Simulation summary

Compound & Symmetry & Theory & Lowest zone-center optical phonon frequency (negative if imaginary) [cm^-1] \\
\hline
Ag$_3$F$_2$Se & Immm, orthorhombic & HSE06 & 14.44 \\